First-principles data

Pt$_2$Ga$_3$/GaN(10$\bar{1}$0) by r²SCAN with HSE06 band edges (remark: this method failed its lab check) -> electron barrier 1.17 eV, hole barrier 1.99 eV
interface between amorphous Hf$_{0.6}$Y$_{0.4}$O$_{1.8}$ and GaN by r²SCAN with hybrid band edges (remark: a learned potential made the glass; this method failed a lab check: barrier for electrons) -> electron barrier 1.65 eV